Simulation summary

DFT-HSE06 gives orthorhombic VTi3N2 (space group No. 63) a calculated bandgap of 0.00 eV.
HSE06+D3 gives thallium indium disulfide-III (space group No. 194) a calculated bandgap of 0.77 eV. In the lab, TlInS2 (C2/c) shows a band gap of 2.2 eV (indirect).
r2SCAN+D4 predicts that monoclinic AsTeSe4 (space group No. 12) has a calculated bandgap of 0.00 eV.
DD-r2SCANH with spin-orbit coupling predicts that monoclinic arsenic trioxide (As2O3) (space group No. 4) has a calculated bandgap of 5.37 eV. When As2O3 (monoclinic, P21/c) is measured, the band gap is 4.0 eV.